Crystal & Symmetry & Case & Theory & Remark & Result \\
\hline
Mg2Ta2VO8 & C2/c & at 600 K & r2SCAN+U & - & frequency below which phonons contribute 50% of κL 57 1/cm; frequency below which phonons contribute 90% of κL 292 1/cm \\
KSScSe & R3m, rhombohedral & - & r2SCAN & without LO-TO splitting & highest-frequency Γ mode without LO–TO splitting 313 1/cm \\
As₄Ga₄SZn & R3m, rhombohedral & holes & HSE06+SOC & - & thermoelectric power (TEP) at room temperature with doping of 1e+18 per cubic centimetre 370 μV/K; thermoelectric power (TEP) at room temperature with doping of 1e+19 per cubic centimetre 181 μV/K; thermoelectric power (TEP) at room temperature with doping of 1e+20 per cubic centimetre 62 μV/K \\
CuCo2(AsO4)2 & P-1 & at 600 K & r2SCAN+U & - & median phonon mean free path for heat conduction 19 nm; median phonon group velocity (heat-carrying modes) 2.7 km/s; median τ of heat-carrying phonons 5.4 ps \\